ordered In2.5Ga0.5NAs2 (No. 8), (010) biaxial strain, ε = -3%
functional: DFT (r2SCAN)
energy relative to the unstrained cell: 15.94 meV/atom
mean in-plane stress, positive in tension: -3.756 GPa

LuCoGa5 (No. 123), uniaxially strained by +0.8% along [110]
functional: MACE-MPA-0 (machine-learned potential)
energy relative to the unstrained cell: 0.391 meV/atom
uniaxial stress, positive in tension: 0.927 GPa